DFT results

- Zn<sub>2</sub>HfSiO<sub>6</sub> (No. 146): DFT (PBEsol) theoretical VBM–CBM gap 3.43 eV
- CaAl2HfO6 (R32): PBE0@PBE theoretical VBM–CBM gap 6.35 eV